DFT results

crystal & space group & case & theory & remark & result \\
\hline
Sc$_2$ZnO$_4$ & Fd$\bar{3}$m & substitutional indium on the zinc site, 1 in 4 & GGA-PBEsol & - & substitution energy 1.30 eV \\
LaPdSn & P-62m & - & HISS & - & density of states within about 0.2 eV of the Fermi level 0.224 states/eV per atom \\
IrNiCu4Ag & Cm & - & MACE-MPA-0 (machine-learned potential) & - & energy of mixing from IrNiCu5 and IrNiAg5 in the Cm structure 47.88 meV/atom \\
NiCu3 & P4/mmm & (110) surface, 3.5 Å film & HISS & - & work function 4.52 eV \\
RbMgIrCl6 & P312 & neutral Cl vacancy, 27-atom cell & GGA-PBEsol & - & net spin moment of the cell 1 μB; largest spin moment on one atom 0.556 μB \\
ordered Hf$_{0.75}$Zr$_{0.25}$Re$_2$ & P3m1 & - & PET-MAD-S 1.6 (machine-learned potential) & - & formation energy -0.44 eV per atom \\
LuAu4 & I4/m & (100) surface, 9.9 Å film & GGA-PBEsol & - & work function 4.71 eV \\
Mg2SeI2 & - & Sb substituting for Se in a sheet, 1 in 7 & vdW-DF2 & - & calculated widest gap near the Fermi level 1.500 eV; calculated gap between filled and empty levels 0.474 eV \\
Ca$_4$N$_2$BrI & R$\bar{3}$m & (11$\bar{2}$0) slab, 7.4 Å film & rev-vdW-DF2 & - & electron affinity 2.42 eV \\
Rb$_2$AgPS$_4$ & P$\bar{1}$ & - & r²SCAN & - & formation energy -0.92 eV per atom \\
MoPtPd & Imm2 & (110) slab, 11.2 Å film & PET-OMAD-S (machine-learned potential) & - & surface energy 2.09 J/m² \\
Mg$_2$Zn$_4$S$_5$Se & Cm & substitutional indium on the zinc site (site 2 of 4), 1 in 12 & GGA-PBEsol & doubtful & largest spin moment on one atom 0.052 μB \\